DFT results

Q: What does GGA-PBEsol give for ScMnGe [No. 189]?
A: The net magnetic moment μ is 0.68 μB per atom.

Q: What does HISS give for K2CuF2Br2 [No. 12]?
A: The net magnetic moment μ is 0.14 μB per atom.